Computed values

When Ag (Fm-3m) is measured, the activation energy of diffusion is 60 kcal/mol (for Co). Calculations on V_Ag-mediated Co_Ag diffusion in Ag with r2SCAN yield a migration barrier (in all three dimensions) of 0.68 eV, a top of the highest hop in which the guest moves of 0.68 eV, an activation energy of diffusion of 1.54 eV, a vacancy formation energy of 0.86 eV and a solute-vacancy binding energy (positive if they attract) of 0.00 eV. Calculations on V_B-mediated Ti_B diffusion in zinc-blende BN (space group F-43m) (-2 charge state) with r2SCAN yield a migration barrier (in all three dimensions) of 4.95 eV.